Calculated properties

* chlorinated rutile TiO2(110), with 2.6 terminal Cl and 2.6 bridging Cl per nm², surface Cl atom (bonded to Cl and Ti; 0.2 Å above the adsorbate-free surface's top heavy atom) beside reacted F2 (split into 2 × F (on Ti)), coverage 0.87 per nm²: r²SCAN on r²SCAN+rVV10 geometries (remark: other products may be lower; less sure, as electrons probably drifted into a level that the hole pulls down) Bader charge of Cl (with the core hole, counting its charge) 0.26 e